{"formula": "(110)-oriented double perovskite MoCaBa2O6 surface", "case": "12.0 Å film", "xc": "r²SCAN", "electron affinity [eV]": 2.79}
{"formula": "(11-20)-oriented trigonal HfAl2PbO6 surface", "sg": "P-3m1", "case": "7.0 Å film", "xc": "LDA", "electron affinity [eV]": 3.19}